First-principles data

We ran r2SCAN with HSE06 band edges on the point defect C_As in Be2Sn2As3P [C2] (Wyckoff position 4c at (0.25, 0.74, 0.7)) and found that its acceptor level (0/−1) above E_v is 0.03 eV and its acceptor level (0/−1) below E_c is 1.33 eV.